Compound & Space group & Theory & Calculated band-gap energy [eV] \\
\hline
cesium zirconium arsenide (Cs3ZrAs2) & Ibam, orthorhombic & r²SCAN+rVV10 & 0.00 \\
sodium lithium niobium oxide (NaLi2NbO4) & P3_121, trigonal & HSE06 & 6.23 \\
Ca2Al2O5 & Pbam & HSE06 & 4.62 \\
K2PtC2 & P-3m1 & HSE06 & 1.62 \\
Tl2ZnSiTe4 & I-42m, tetragonal & r²SCAN+rVV10 & 0.75 \\
SrCa4O5 & R-3m & HSE06 & 5.06 \\
potassium gold selenide (KAuSe2) & P2/m, monoclinic & r2SCAN & 0.17 \\
PtGe2I6 & Fdd2, orthorhombic & HSE06 & 0.88 \\